Computed values

SnMo3S6Se2 in P3m1, trigonal, Al_{Sn}, 1 in every 4 substituted / HSE06 hybrid DFT / D(E) averaged from about 0.4 eV below to about 0.4 eV above E_F 0.087 states/eV per atom
Sc8Sn3Bi in I4mm / r2SCAN meta-GGA / D(E) averaged from about 0.4 eV below to about 0.4 eV above E_F 0.735 states/eV per atom / alloy formation enthalpy from the P4/nmm parent compounds Sc2Sn and Sc2Bi -9.305 meV/atom
MoW2NbTe8 in Pmm2, orthorhombic, Sb_{Te} (next to 1 Nb and 2 W), 1 in every 16 substituted / r²SCAN-L / D(E) averaged from about 0.4 eV below to about 0.4 eV above E_F 0.379 states/eV per atom
NbWS3Te in Pmm2, Fe substituting for W (6-fold site), 25% Fe / rVV10 / D(E) averaged from about 0.4 eV below to about 0.4 eV above E_F 0.447 states/eV per atom
Ti4Si2CdSb5 in Cm, monoclinic, dopants far apart / HSE06 hybrid DFT / D(E) averaged from about 0.4 eV below to about 0.4 eV above E_F 0.423 states/eV per atom
Sc4NiIn3 in P4/mmm, neutral Sc vacancy (13-fold site), 32-atom cell / r2SCAN meta-GGA / D(E) averaged from about 0.4 eV below to about 0.4 eV above E_F 0.559 states/eV per atom / spin polarization near E_F 20.42 % / largest local spin magnetic moment μ_spin 0.501 μ_B
TaHfC2 in P3m1, trigonal / mBEEF / D(E) averaged from about 0.4 eV below to about 0.4 eV above E_F 0.235 states/eV per atom
PtScMg in Pnma, orthorhombic / HISS / D(E) averaged from about 0.4 eV below to about 0.4 eV above E_F 0.434 states/eV per atom